| Crystal | Space group | System | Method | Remark | Result |
|---|---|---|---|---|---|
| gaseous MoF4Cl2⁺ | - | doublet, cation of: dichlorotetrafluoromolybdenum | ωB97X-D3(BJ) | - | ZPE correction 0.350 eV; lowest harmonic vibrational frequency 99 1/cm; highest harmonic frequency ω_max 799 1/cm |
| the reaction Ta(NH)I4* + H* → Ta(NH)I3* + HI* on N-terminated ε-TaN(10-11) | - | - | r²SCAN+rVV10//rev-vdW-DF2 | the same calculation in rev-vdW-DF2 missed its lab check; a much lower path may exist; a reactant or product has no intact minimum | activation barrier with respect to the separately adsorbed reactants 3.06 eV |
| HN(CH3)2* → CH3NHCH2* + H* on Cu(111) | - | - | harmonic transition-state theory on r²SCAN+rVV10//rev-vdW-DF2 | the same calculation in rev-vdW-DF2 missed its lab check on barriers | log10 kf(200 °C) in s⁻¹ 0.5; log10 kf(300 °C) in s⁻¹ 2.8; log10 kf(400 °C) in s⁻¹ 4.4; 300 °C reverse rate constant per site at unit coverages, log10(k/s⁻¹) 8.1; log10 γ at 300 °C, γ = reaction probability per gas-surface collision -5.2 |
| aqueous-phase H3O⁺-mediated hydrolysis of the Si–O linkage in phosphosilicate glass modeled as the Si(OH)3-OPO(OH)2 cluster | - | extra explicit waters: 3, etchant: 1 M, mechanism: associative | B3LYP-D4/C-PCM | this method missed its lab check; probably too high, as the hydronium must stay beside the bond | Gibbs free energy increase at 25 °C between the two points that define the ωB97M-V barrier 58.0 kJ mol⁻¹ |
| 4H-CSi | P63mc, #186 | complex formed by F incorporated on the C sublattice and P incorporated on the C sublattice (F(C)–P(C)), 4H, q = +1, C1 defect symmetry | HSE06 at r²SCAN's lattice | - | length of the defect's F-Si bond 1.630 Å |
| rock-salt MgO | - | complex formed by the Mg vacancy and an interstitial H atom (V(Mg)–H(i)), charge -1, C4v symmetry, local vibrational mode: the 2nd highest of 2, a bend or wag of H across its bond to O, 2-fold degenerate | HSE06 at r²SCAN's lattice | - | harmonic vibrational wavenumber 857 1/cm |
| diamond-cubic Ge | Fd-3m | vacancy of Ge next to interstitial F, at the measured lattice, charge -2, spin 1/2, about C1 symmetry, nucleus: Ge with 4 Ge at 2.46 to 2.49 Å, 4.26 Å from the atom with the most spin | HSE06 | probably depends on the cell's size; sensitive to the k-mesh | net spin within the atom's Voronoi cell 0.034 electrons; spin-up minus spin-down s occupation in the atom's PAW sphere 0.003 electrons; PAW-sphere p spin population of the atom 0.017 electrons; d contribution to the site's PAW-sphere spin magnetisation 0.001 electrons |
| monoclinic HfO2 | P21/c, #14 | Ta incorporated on the Hf sublattice (Ta(Hf)), charge 0, spin 1/2, about C1 symmetry, nucleus: O with 1 Ta at 2.14 Å and 3 Hf at 2.17 to 2.27 Å, 2.14 Å from the atom with the most spin | HSE06 | - | smallest-magnitude principal value of the ¹⁷O hyperfine tensor 5.02 MHz; intermediate-magnitude principal value of the ¹⁷O hyperfine tensor 6.02 MHz; ¹⁷O principal hyperfine coupling constant (largest in magnitude) -6.19 MHz; core-polarization contribution to the ¹⁷O isotropic hyperfine coupling constant 1.67 MHz |